Simulation summary

At the DFT (PBEsol) level, ordered In0.5Ga0.5Te (space group I4/mcm) (+2.4% biaxial strain in the (001) plane) shows a relative change in the (001) interplanar spacing of -1.230 %.

According to DFT (PBE), Hf2ZrTiO8 (space group I-42m) (+1% biaxial strain in the (001) plane) has a relative change in the (001) interplanar spacing of -0.595 %.

At the DFT (PBEsol) level, NbP (niobium phosphide) (space group I4_1md) (-3% biaxial strain in the (001) plane) shows a relative change in the (001) interplanar spacing of 3.276 %.

At the r2SCAN meta-GGA level, NbV4Si3 (space group I4/mcm) (+3.6% biaxial strain in the (001) plane) shows a relative change in the (001) interplanar spacing of -2.145 %.

At the DFT-LDA level, BaPbHf2O6 (space group P4/mmm) (-3% biaxial strain in the (001) plane) shows a relative change in the (001) interplanar spacing of 1.641 %.

According to DFT (PBEsol), LaCuOS (lanthanum copper oxysulfide) (space group P4/nmm) (-1% biaxial strain in the (001) plane) has a relative change in the (001) interplanar spacing of 1.101 %.

At the DFT (PBEsol) level, CuAu-ordered Al0.5Ga0.5N (-2% biaxial strain in the (001) plane) shows a relative change in the (001) interplanar spacing of 2.148 %.

At the r2SCAN meta-GGA level, LaCo2B2 (space group I4/mmm) (-0.8% biaxial strain in the (001) plane) shows a relative change in the (001) interplanar spacing of 0.680 %.